Simulation summary

[optB88-vdW] ScZrZn2, (010)-oriented film, around 14 Å thick, {110} surface in the parent cubic setting, substitutional Lu on the outermost Sc sites: density of states within about 0.2 eV of the Fermi level = 0.845 states/eV per atom
[HSE] (11-20) PtCu2 surface (P-3m1), 8.0 Å thick layer: theoretical band gap = 0.0 eV
[GGA-PBEsol] MgLaYAg (P4mm): lowest optical phonon at the zone centre (negative if imaginary) = 78.79 cm⁻¹
[N12-SX] cadmium metagermanate (C2/c): theoretical band gap = 3.4 eV